DFT results

Compound & Case & Theory & Remark & Ionisation energy (from the bulk band edge, mean of both faces) [eV] \\
\hline
unsupported (111) nanosheet comprising 2 cationic layers of m-Hf0.5Zr0.5O2 (P21/c) & clean surfaces, Hf and Zr occupying alternate lattice planes & one-shot HSE06 on r²SCAN+rVV10 orbitals and geometries & this method missed its lab check; the k-mesh can miss a band edge & 8.00 \\
antipolar Pbca ZrO2 (100) slab in vacuum (6 cation layers) & indexing cell: 10.1 × 5.3 × 5.1 Å, adsorbate: O (as peroxide), coverage per face: 1 O per 27 Å² cell & one-shot HSE06 on r²SCAN+rVV10 orbitals and geometries & this method missed its lab check; the k-mesh can miss a band edge & 8.57 \\